First-principles data

* wurtzite AlN with Mg on 4.17% of the cation sites and Si on 4.17% of the cation sites, stress-free, one quasi-random Al44Mg2Si2N48 cell, single domain: GGA-PBEsol (remark: not checked against measurements) elastic constant C11 371 GPa, elastic constant C12 134 GPa, elastic constant C13 106 GPa, elastic constant C33 348 GPa, elastic constant C44 109 GPa